r2SCAN predicts that a (101̄0)-oriented surface of epsilon-W₂C has an E_vac − EF of 4.23 eV. Experiment gives W2C (phase not stated) a work function of 3.8 eV.
r2SCAN+rVV10 predicts that ordered InSb₀.₅As₀.₅ (space group P4̄m2) has a bulk elastic modulus of 52 GPa.
r2SCAN predicts that Al1 Os1 Ru6 Ti6 (space group R3̄m) has a formation energy per atom of -0.86 eV atom⁻¹.
r2SCAN predicts that F1 N1 Nb1 (space group Imma) has a net magnetic moment μ of 0.00 μB per atom.
r2SCAN+U gives NiIn5V6O24 (space group P-1) (remark: the magnetic order is undecided) a max. atomic moment of 1.07 Bohr magnetons, a saturation magnetic polarisation Js of 0.02 T and a magnetic energy difference ΔE = E_other − EFM (lowest-energy other order) of -1 meV per magnetic atom.
r2SCAN predicts that Ac4Sc3O10 (space group P21/c) has a mass per unit volume of 7.97 g/cc, an E_hull (compound itself excluded from the hull) of 65 meV per atom, a cohesive energy per atom of 6.86 eV atom⁻¹ and a N(EF) of 0.07 per eV per atom.
PBEsol predicts that Ce1 Ge1 Sn1 (space group Cmcm) has a theoretical band gap of 0.00 eV.
r2SCAN predicts that a neutral vacancy on the Te sublattice in Cr2 O9 Te3 (space group P3̄c1) (Te-rich growth conditions) has a formation enthalpy of 3.16 eV.
r2SCANh gives Cu16 Mg8 Pb1 S8 Se24 Si7 (space group Cm) a net magnetic moment μ of 0.00 μB per atom.
r2SCAN predicts that a (213̄0)-oriented surface of Lu6 Mg1 Pt7 (space group R3̄) has an E_vac − EF of 3.45 eV.
r2SCAN gives Sc1 Tc2 (space group Fd3̄m) a shear modulus of elasticity of 33 GPa and an E of 93 GPa.
r2SCAN gives the (20-21) surface of LiCu3 (space group P63/mmc) an E_vac − EF of 3.80 eV.